First-principles data

At the GGA-PBEsol level, tetragonal Ni₂ScBaSi₂ (P4mm) shows a bulk modulus of 50 GPa.

At the PET-OMat-S (machine-learned potential) level, AgMnInSe3 (P1) shows a bulk modulus of 45 GPa.

At the HSE level, tetragonal Ru₂BaGeP (I4mm) shows a bulk modulus of 76 GPa.

According to MACE-MPA-0 (machine-learned potential), tetragonal CuCs₅O₂Te (P4/mmm) has a bulk modulus of 20 GPa.

According to GAM, NbOsAs (F-43m) has a bulk modulus of 182 GPa.

At the HSE level, trigonal SnC₆Si (P3m1) shows a bulk modulus of 219 GPa.

According to LDA, triclinic GaBr₂I (P-1) has a bulk modulus of 12 GPa.

At the GGA-PBEsol level, orthorhombic Al₆AsSb₅ (Pmm2) shows a bulk modulus of 56 GPa.

At the HSE level, tetragonal AlRh₂Mg (P4/mmm) shows a bulk modulus of 163 GPa.

At the GGA-PBEsol level, cubic Al₄PN₃ (P-43m) shows a bulk modulus of 155 GPa.

According to HSE, tetragonal GaKGeS₄ (I-4) has a bulk modulus of 25 GPa.

At the PET-OMAD-S+D3(BJ) (machine-learned potential) level, Cd7S6Se (R3m) shows a bulk modulus of 63 GPa.